* hexagonal wurtzite CdSe (P6₃mc) containing 4.9×10²⁰ Ga per cm³ on Cd sites, 2.78% of them, neutral dopants in a periodic supercell, lattice constants fixed at the undoped r2SCAN+rVV10 values, without SOC: LAK on r2SCAN geometries (remark: not checked against measurements) Fermi level relative to the conduction band minimum 0.972 eV
* the reaction Ni(tmeda)Cl2* → NiCl2* + tmeda* on Ni/Si-terminated NiSi(111) precovered with 5.2 Cl per nm², 1.54 nm² cell, tmeda: tetramethylethylenediamine: harmonic transition-state theory on optB88-vdW//rev-vdW-DF2 (remark: the same calculation in rev-vdW-DF2 missed its lab check on clean surfaces' barriers; the layer rearranges into a higher form than its reference, and a lower one may exist; the search may have missed a lower arrangement of the layer; the path may rise further; any barrier to entering the layer is left out; only an estimate, as no saddle converged; may be too fast, as any rise to the separated fragments isn't counted) log10 of the reactive sticking coefficient at 300 °C, neglecting site blocking by the layer 0.0
* Ca-doped tetragonal (P42/nmc) Hf0.5Zr0.5O2 with Ca on 6.25% of cation sites and compensating vacancies on 3.12% of O sites, lattice-matched to the polar phase's (111) plane under -2% biaxial strain, own minimum-energy orientation, cation disorder from a single Hf15Zr15Ca2O62 SQS: HSE06 on r2SCAN+rVV10 geometries (remark: the same calculation in r2SCAN+rVV10 missed its lab check; the tetragonal cell is distorted, and is tetragonal only on average) energy difference from the polar Pca2_1 film, E − E_film(Pca2_1) -44.1 meV per formula unit
* amorphous Ga2O3, O atom (bonded to 3 Ga; 3.42 Å from the defect) at an O vacancy (charge +2; the missing O was bonded to 3 Ga; nearest metals Ga at 1.9 Å, Ga at 2.2 Å, Ga at 2.9 Å, Ga at 3.0 Å and Ga at 3.2 Å): DFT (r2SCAN) (remark: not checked against measurements; a learned potential made the glass; includes a lasting rearrangement of the glass; without the cell's charged background, about 0.2 eV higher per unit of positive charge; with the core hole its sign may differ) O 1s XPS binding energy shift (initial-state approximation) referenced to the mean of all O sites in the defect-free film 0.44 eV, change in the atom's initial-state O 1s binding energy on introducing the defect 0.03 eV